NO on EtCp-precovered Ru(0001) (1.9 EtCp/nm²) (simulation cell of 1.59 nm² in the surface plane) was studied in rev-vdW-DF2, where its smallest bond length between N of the adsorbate and Ru of the surface equals 2.02 Å and its intramolecular N–O bond length of the adsorbed species equals 1.25 Å.